Simulation summary

MgYScPt2 (I-4m2), +1.5% biaxial strain in the (001) plane / DFT-r2SCAN (remark: without LO-TO splitting) / top optical phonon 333 cm-1
tetragonal Hf2Si (I4/mcm) / DFT-PBEsol (remark: without LO-TO splitting) / top optical phonon 353 cm-1